Simulation summary

* low-density amorphous structure of InGaZnO₄ at 5.53 grams per cubic centimetre, O atom (bonded to 3 Ga at 1.88 to 1.92 Å), quenched, defect-free, sample ID 7: r2SCAN (remark: such values missed their lab check; a learned potential made the glass) quadrupole coupling C_Q of ¹⁷O 5.46 MHz, field-gradient asymmetry η 0.20